{"formula": "the gas-phase protolysis Cu(iPr-amd) + CH3CH(CH3)OH → Cu(CH3CH(CH3)O) + HiPr-amd", "case": "HiPr-amd: N,N'-diisopropylacetamidine, iPr-amd: N,N'-diisopropylacetamidinate", "xc": "ωB97X-D3(BJ)", "Cu-N distance (reacting bond in the first reactant) [Å]": 2.02, "Cu-N Mayer bond order (reacting bond in the first reactant)": 0.97, "Hirshfeld charge on the Cu in the first reactant [e]": 0.36, "H-O distance (reacting bond in the second reactant) [Å]": 0.96, "H-O Mayer bond order (reacting bond in the second reactant)": 0.98}